L10 CoPt (No. 123), (100) face; r2SCAN; γ_surf 2.20 J m-2
BiAl₂S₄ (No. 126); HSE06+D3; calculated VBM–CBM gap 3.35 eV
Ca₃PbS₄ (No. 47); r²SCAN+rVV10; net magnetization 0.00 μ_B/atom
ordered Ge₀.₁₂₅Si₀.₈₇₅O₂ (No. 71); derived from AMSET without the carriers' screening of phonons (r²SCAN's bands fitted to HSE06's, with spin-orbit coupling), and from the phonons' Boltzmann equation (r²SCAN); n-type zT_max at 900 K with κ_lat extrapolated from 300 K 0.0108